amorphous In-Ga oxide (In:Ga = 1:2), O atom (bonded to 3 Ga; 3.56 Å from the defect) at an O vacancy holding one H (charge -1; as H on metal; the missing O was bonded to 1 In and 2 Ga; nearest metals Ga at 1.8 Å, In at 2.1 Å, Ga at 2.4 Å, In at 3.0 Å and Ga at 3.6 Å) by HSE06 on r2SCAN geometries (remark: such values missed their lab check; a learned potential made the glass; it may ionize in a larger cell; metals trap two of the electrons, and in HSE06 such forms are almost never as stable as charge +1) → ¹⁷O C_Q 5.94 MHz
rutile TiO2 in P42/mnm, Mn on Ti's site, charge -2, spin 5/2, about D2h symmetry, nucleus: Ti with 6 O at 1.87 to 1.99 Å, 3.56 Å from the atom with the most spin, mean of 4 alike by DD-PBE0 on HSE06 geometries (remark: not checked against measurements) → e²qQ/h of ⁴⁷Ti -26.3 MHz
gaseous CoS, name: cobalt monosulfide by G0W0@ωB97X-D3(BJ)//ωB97X-D3(BJ) (remark: not checked against measurements) → negative of the energy of occupied level 13 relative to vacuum, counted from the highest, degenerate levels grouped 20.2 eV
the reaction SiHI* → SiH* + I* on Si-terminated Mo5Si3(110) by rev-vdW-DF2 (remark: this method missed its lab check) → barrier height from the adsorbed reactant to the transition state 0.26 eV
In-Zn-O in the amorphous phase (In:Zn at. ratio 5:1), O atom (bonded to 4 In at 2.13 to 2.31 Å), pristine, quenched model 5 by r²SCAN (remark: such values missed their lab check; a learned potential made the glass) → ¹⁷O C_Q 3.52 MHz, asymmetry parameter of the nuclear quadrupole interaction 0.16
bixbyite In2O3 in Ia-3, Ru on In's site, on the In site with 6 O neighbours at a mean 2.18 Å, net spin 3 μB at charge +2 and 2 μB at charge +1 by DD-r2SCAN (remark: the host also self-traps holes; such values missed their lab check) → spectral width of the emission at T = 0 K (h⁺ capture, initial q = +1) 0.46 eV
amorphous InGaZnO4 slab bearing 6.9 OH per square nanometer of surface, band of the bend of OH bonded to Ga (mixed with the bend of OH bonded to Ga and In; bend of OH bonded to two Zn; one mode per cell) at the reacting site after the step O-AlCl2* + H2O → O-AlCl(OH)* + HCl (earlier: AlCl3 monomer binds at O-H and loses Cl as HCl), supercell cross-section 1.2 nm² by r2SCAN+rVV10 (remark: such values missed their lab check in r2SCAN+rVV10; one small patch, and a learned potential made the glass; noisy force constants; the product may have lower forms) → harmonic frequency 891 1/cm
VC in Fm-3m, B at a vacancy trap on the C sublattice, vacancy creation plus B insertion beside 6 V, B2H6 dissociating to supply B and give off H2, removed C at the pure element's chemical potential by r2SCAN+rVV10 on rescaled r2SCAN geometries (remark: not checked against measurements; run without spin, though r2SCAN would give the crystal moments) → heat of solution without zero-point correction 0.27 eV, energy of solution corrected for zero-point vibrations using r2SCAN frequencies -0.05 eV
monolayer ZrS2 on a polar monolayer of α-In2Se3-type Al2Se3, 1×1 on 1×1 cells, the polar layer strained to fit, the polar layer's dipole towards ZrS2, which lies on its fourfold side by rev-vdW-DF2 (remark: not checked against measurements; rough, as the gap is nearly or fully closed) → Ev vs. top-surface vacuum level -5.483 eV, CB edge position vs. top vacuum level -5.523 eV
manganese diffusion along the CSL heterointerface of Cu(111) and Ti(0001), 4:3 surface unit cells, twist angle 30°, in-plane strain in Ti of -0.6% and -0.6% by r²SCAN (remark: this method missed its lab check; an idealized interface) → migration energy of the Mn–vacancy pair on Cu sites along [-101] 0.94 eV, migration energy of the Mn–vacancy pair on Cu sites along [1-21] 0.94 eV
erbium-doped HfO2, antipolar orthorhombic phase (Pbca), 6.25% of cation sites doped, 1.56% of oxygen sites vacant as compensation, +2% biaxial strain relative to the polar phase's (111) plane, lowest-energy orientation for this phase, one Hf30Er2O63 SQS cell by r²SCAN (remark: not checked against measurements) → shortest pseudocubic lattice parameter 5.099 Å, middle pseudocubic lattice parameter 5.121 Å, largest pseudocubic lattice parameter 5.277 Å
hexagonal La2O3, Vac_{La}-Hf_{La} pair, charge 0, on the O site with 4 La at 2.37 to 2.45 Å, atom: O with 3 La at 2.28 to 2.32 Å, 2.5 Å from the defect by HSE06 ΔSCF on r2SCAN geometries (remark: such values missed their lab check) → ΔEB(O 1s) relative to the same site in the perfect lattice -0.47 eV, O 1s XPS chemical shift vs. the mean of all oxygen sites in the defect-free crystal -0.34 eV
thermal ALD of NiAl on its own Al-terminated (100) face with the Ni(iPr2AMD)2 half-cycle followed by the Al(CH3)3 half-cycle, doses: 10 Pa for 2 s then 100 Pa for 10 s, with 5 s purges, iPr-amd: N,N'-diisopropylacetamidinate by a mean-field microkinetic model on optB88-vdW//rev-vdW-DF2 (worse than guessing on published processes) (remark: this model missed its lab check; the model has no sink for the precursor's carbon, so any that stays limits growth; no growth of NiAl, with solid AlN favoured; that may be false, as this functional puts deposition too far uphill) → net growth per cycle (GPC) of Al at 100 °C 0.00 atoms/nm², net growth per cycle (GPC) of Ni at 100 °C 0.00 atoms/nm²
a single Nb adatom on Rh(100) by r2SCAN+rVV10 (remark: the adatom is metastable, as it's lower once it enters or rearranges the surface; the program warned about an electronic state) → closest Rh separation at the energetically most favourable adsorption site 2.41 Å, adsorption height at the most stable site, measured from the clean surface's topmost atom 1.55 Å, Bader charge at the most stable site 1.14 e, absolute value of the Hirshfeld-projected spin moment on the adatom, most stable site 0.00 μ_B
hydroxylated wurtzite ZnO(10-10), with 3.0 terminal OH, 3.0 bridging OH and 3.0 H2O per nm², reaction O-H* + MoO2Cl2 → O-MoO2Cl* + HCl (first ligand exchange), slab area 1.34 nm² per cell by RPBE//r2SCAN+rVV10 (remark: not checked against measurements; other bonds change too) → ΔE_rxn (separated reactants → separated products) 0.21 eV, ΔE_rxn from separated reactants to products still adsorbed on the surface 0.48 eV, energy cost of releasing the product molecule from the surface into the gas phase -0.27 eV
Mo(acac)3 adsorbed on O-precovered Mo(110) (9.1 O/nm²), 1.75 nm² cell, acac: acetylacetonate by rev-vdW-DF2 → d_min(Mo_ads-Mo_surf) 2.63 Å, nearest-neighbour O_ads–Mo_surf distance 2.11 Å, nearest-neighbour C_ads–Mo_surf distance 2.38 Å, length of the longest C-C bond within the adsorbed species 1.52 Å, longest molybdenum-oxygen bond length in the adsorbate 2.13 Å, longest carbon-oxygen bond length in the adsorbate 1.41 Å
gaseous NbCl5(thf), name: pentachloro(tetrahydrofuran)niobium by ωB97X-D3(BJ) → largest Cl–Nb–O bond angle 180 °
Ga-Zn-O in the amorphous phase (Ga:Zn at. ratio 5:1), O atom (of those within 4 Å) whose 1s level changes most at an O vacancy (charge +2) by HSE06 on r2SCAN geometries (remark: such values missed their lab check; a learned potential made the glass; some sites include a lasting rearrangement of the glass) → site-averaged magnitude of C_Q for ¹⁷O (35 sites) 5.53 MHz, smallest absolute ¹⁷O NQCC (C_Q) of 35 oxygen sites 2.52 MHz, highest absolute value of C_Q(¹⁷O) across 35 sites 7.61 MHz, 1σ spread in the magnitude of C_Q(¹⁷O) across 35 sites 1.42 MHz, absolute value of C_Q(¹⁷O), averaged over the 6 sites with 2 Ga + 1 Zn coordination 5.76 MHz, average absolute quadrupolar coupling constant C_Q of O-17, 20 sites bonded to 3 Ga 6.31 MHz
single silver adatom at a close-packed step of Ta(110) by transition-state theory on PBEsol (remark: the same calculation in r2SCAN+rVV10 missed its lab check on barriers; the search for paths was incomplete) → terrace diffusion hop rate per path at 25 °C 6.2e+06 s⁻¹, terrace diffusion hop rate per path at 100 °C 7.1e+07 s⁻¹, terrace diffusion hop rate per path at 250 °C 1.1e+09 s⁻¹, terrace diffusion hop rate per path at 400 °C 5.2e+09 s⁻¹
OH/H2O-terminated AlN(0001) (3:1, one adsorbate on each top Al atom), Cl atom (bonded to B; accepting 2 H bonds from O; one of 3 alike) of intact adsorbed BCl3, at a coverage of 1.00/nm² by r2SCAN ΔSCF on r2SCAN+rVV10 geometries (remark: its lab check passed, but had no case like this; the slab has an unscreened polarization field; the surface is metastable, as it has a lower form; the slab's own field lowers the top's lines by roughly 0.55 eV against the substrate's; a bond of the surface opens) → Cl 2p3/2 binding energy (referenced to the vacuum level of the adsorbate-free surface, calibrated to one measured line) 203.85 eV
amorphous In-Zn oxide (In:Zn = 1:3), Zn atom (bonded to 4 O; 3.10 Å from the defect) at interstitial H (charge -1; as H on metal; nearest metals Zn at 1.6 Å, In at 1.9 Å, Zn at 2.4 Å, Zn at 3.1 Å and Zn at 3.4 Å) by LAK on r2SCAN geometries (remark: such values missed their lab check; a learned potential made the glass; usually not the lowest form at this charge; the sign means little, as η is near 1) → ⁶⁷Zn quadrupolar coupling constant C_Q -12.6 MHz
amorphous oxide with a metal composition of In:Ga:Zn = 3:1:1, O atom (bonded to 3 In and 1 Zn; 3.03 Å from the defect) at an O vacancy holding two H (charge 0; as two H on metals; the missing O was bonded to 3 In and 1 Zn; nearest metals In at 2.1 Å, In at 2.1 Å, Zn at 2.3 Å, In at 2.5 Å and Zn at 2.9 Å) by LAK on r2SCAN geometries (remark: such values missed their lab check; a learned potential made the glass) → ¹⁷O C_Q 2.57 MHz
a Si dangling bond (backed by three O) near the interface of SiO2 on Si0.5Ge0.5(001) strained to Si, 3.6 Å into the amorphous SiO2 from interface 2, total charge 0, reaction: Si-H + HF → Si-F + H2 by RPBE + transition-state theory with a kT/h prefactor (remark: one path at one site in one model; the reactants have a lower arrangement; not checked against measurements) → log10 of the forward rate constant (s⁻¹) from the ZPE-corrected barrier at 125 °C 1.3, log10 of the forward rate constant (s⁻¹) from the ZPE-corrected barrier at 400 °C 6.3
gaseous Si(CH2tBu)F3, name: trifluoro(neopentyl)silane by CCSD(T)//ωB97X-D3(BJ) (remark: not checked against measurements) → ionization energy without geometry relaxation 11.43 eV, first adiabatic ionization energy (cation fragmented but still loosely held together) 10.00 eV
alpha-Ga2O3 in R-3c, Li on Ga's site by r2SCAN with HSE06 band edges + a polaron self-interaction correction → ZPL of the conduction-band-to-defect transition (initial charge state -1) 2.97 eV, Franck-Condon shift dFC for capture of an electron by a center of charge -1 1.21 eV, mean phonon energy of the q → q − 1 electron-capture transition with q = -1 56 meV, lower bound on the Huang–Rhys factor S for electron capture in charge state -1 21.5, classical barrier for electron capture by multiphonon emission at a center of charge -1 0.64 eV, emission linewidth at 300 K for electron capture by the -1 charge state 0.69 eV
SiI2N(C(CH3)(NCH(CH3)2))(CH(CH3)2)* decomposition to SiI2* and iPr-amd* on CoSi2(110) with Co/Si termination, iPr-amd: N,N'-diisopropylacetamidinate by harmonic transition-state theory on RPBE//rev-vdW-DF2 (remark: further bonds break past the saddle) → base-10 logarithm of the forward reaction rate constant in s⁻¹ at 200 °C 2.3, base-10 logarithm of the forward reaction rate constant in s⁻¹ at 300 °C 4.1, base-10 logarithm of the forward reaction rate constant in s⁻¹ at 400 °C 5.3
La-doped HfO2/SiO2 on Si(001), added F atom (bonded to 1 Si at 1.66 Å and 2 La at 2.67 to 2.68 Å; at the SiO2/HfO2 interface nearest the channel's upper face) at an O vacancy with added F (charge +1; at the SiO2/HfO2 interface nearest the channel's upper face) in a stack by PBEsol ΔSCF on HSE06 geometries (remark: atoms' shifts narrowly missed their lab check; one small model of the interface; a final state kept from drawing electrons into an empty level) → F 1s BE (vs. Si VBM, calibrated to one measured peak) 687.87 eV
wurtzite GaN in P63mc, Mn on Ga's site next to P on N's site, charge +1, spin 3/2, about Cs symmetry, nucleus: P with 1 Mn at 2.21 Å and 3 Ga at 2.25 to 2.26 Å, part of the defect, 2.21 Å from the atom with the most spin by DD-PBE0 on HSE06 geometries (remark: the isotropic part lacks core polarization) → isotropic ³¹P hyperfine coupling constant -46.2 MHz, axial hyperfine parameter b of phosphorus-31 (with A∥ = a + 2b) -20.0 MHz
amorphous SiO2 slab bearing 4.1 OH per square nanometer of surface, band of the bend of OH bonded to Hf and Si (the higher in wavenumber of 2 such; one mode per cell) at the reacting site before the step (O)2HfCl2* + H2O → (O)2HfCl(OH)* + HCl (earlier: HfCl4 binds at O-H and loses Cl as HCl, then the grafted group loses Cl as HCl to another O-H), supercell cross-section 1.5 nm² by r2SCAN+rVV10 (remark: one small patch, and a learned potential made the glass) → contribution of the assigned motion to the band 73 %
gaseous V(O)Me3, name: trimethyloxovanadium by binary-encounter-Bethe (BEB) theory on Hartree-Fock orbitals with an ωB97M-V threshold (remark: not checked against measurements) → σ_ion (total, electron impact, 12 eV) 0.337 Å², σ_ion (total, electron impact, 15 eV) 1.31 Å²
otherwise clean Si(001)-2×1, with its top layer of Ge, reaction SiHCl* → SiH* + Cl* (decomposition of an adsorbed fragment; the group's Cl moves to a surface Ge atom that is three or more bonds from its site) bridging neighbouring atoms of two dimers in one row (Ge and Ge), 2.36 nm² cell by transition-state theory on RPBE//r2SCAN+rVV10 (remark: r2SCAN+rVV10 missed its lab check on barriers; the reference surface relaxed to a lower form) → log10(k/s⁻¹) at 400 °C 5.6, log10(k/s⁻¹) at 600 °C 7.3, log10(k/s⁻¹) at 800 °C 8.3, log10(k/s⁻¹) at 1000 °C 9.1
2 Y_Mg + 1 V_Mg in 16-formula-unit rock-salt MgO, most favorable arrangement found, cell and ions relaxed, space group C2, pseudo-cubic axes with a ≤ b ≤ c, monodomain fixed-strain response at 0 K by r2SCAN+rVV10 with PBEsol's Born charges and ε∞ (remark: this method missed its lab check; r2SCAN+rVV10 misses the rise in permittivity seen in real (Be,Mg)O films) → lowest principal value of the static dielectric constant κ 11.6, middle eigenvalue of the static dielectric tensor 13.1, ε_static (largest eigenvalue) 14.7